orthorhombic O4 Tc1 Zn2 in C222_1, No. 20 | r2SCAN meta-GGA | net spin moment 0.00 Bohr magnetons per atom
half-Heusler ErNiSb in F-43m, No. 216 | GGA-PBE (remark: 4f moments left out) | net spin moment 0.00 Bohr magnetons per atom
orthorhombic B5 Be1 Co2 Y1 in Imm2, No. 44 | GGA-PBE | volumetric mass density 5.42 g/cm^3 | energy relative to competing phases 125 meV atom⁻¹ | cohesive energy 5.84 eV atom⁻¹ | D(EF) 0.52 per eV per atom
monoclinic F7 Fe1 Mn2 in C2/m, No. 12 | r²SCAN+U | cell volume per atom 14.2 Å³ per atom
orthorhombic F15 Sc2 V3 in Pmm2, No. 25 | r²SCAN+U | volumetric mass density 2.78 g/cm^3
LaScOSe2 in C2/m | HSE06 hybrid DFT | calculated smallest valence-to-conduction band separation at the same k-point 1.58 eV
triclinic O6 Ta3 V1 in P1, No. 1 | GGA-PBE | net spin moment 0.00 Bohr magnetons per atom
cubic ZrOS | r2SCAN meta-GGA | B0 143 GPa